DFT results

LiMgPdIn (F-43m) / r²SCAN / heat of formation: -0.4 eV atom⁻¹
Zr2Te4O11Cl2 (P-1) / r2SCAN+rVV10 / D_calc: 4.89 g/cc / energy relative to competing phases: -20 meV atom⁻¹ / crystal binding energy relative to isolated atoms: 4.91 eV atom⁻¹
intermetallic Sr2CaHg2 (I4/mmm), wavelength: 633, thickness: 10 / PBEsol, for the best-conducting or the mean polarisation (remark: above a zero of ε1 at 3.92 eV that is too damped to count) / energy of the first plasmon for the polarisation of highest conductivity or averaged over polarisations: 6.35 eV
NaLaTi2O6 (R32) / r²SCAN / net spin moment: 0.0 μB per atom
rhodium indium carbide Rh3InC (Pm-3m) / r²SCAN / net spin moment: 0.0 μB per atom
LiIr (P-6m2) / GGA-PBEsol / ρ_ph(300 K) along the highest-conductivity axis, with SOC: 10.28 μΩ-cm / maximum-to-minimum directional resistivity ratio including the spin-orbit interaction: 95.61 / ρ_ph(77 K) from Ziman's formula (SOC included): 2.59 μΩ-cm / phonon-limited TCR at 300 K with SOC: 0.358 % per K / electron transport lifetime τ_tr at 300 K (Drude model, SOC included): 10.4 fs / ħω_p (PBEsol+SOC): 5.53 eV
lithium aluminum tin telluride LiAlSnTe4 (I-4) / r2SCAN+rVV10 / D_calc: 4.76 g/cc / energy relative to competing phases: 27 meV atom⁻¹ / crystal binding energy relative to isolated atoms: 3.22 eV atom⁻¹
PbHgO3 (R-3c) / GGA-PBEsol / D_calc: 10.76 g/cc / DOS(E_F): 0.08 per eV per atom
NiAs-type TiSb (P6_3/mmc) / r²SCAN / heat of formation: -0.6 eV atom⁻¹ [lab value: formation enthalpy = -140.6 kJ/mol (combustion calorimetry)]
HCN (Imm2) / BSE on r2SCAN / N K-edge linear dichroism: 15.902 Mb / energy of the first N K-edge peak below the conduction band minimum (BSE): 6.4 eV
ordered Ba0.5Sr0.5O (Pmmn) / r²SCAN / D_calc: 5.55 g/cc / energy relative to competing phases: 22 meV atom⁻¹ / crystal binding energy relative to isolated atoms: 5.22 eV atom⁻¹
TaSbBrF7 (P1) / HSE / computed energy gap: 5.0 eV